When GaN (P42/mnm) is calculated with RPA@r2SCAN, the energy relative to the wurtzite structure is 59.85 meV/atom.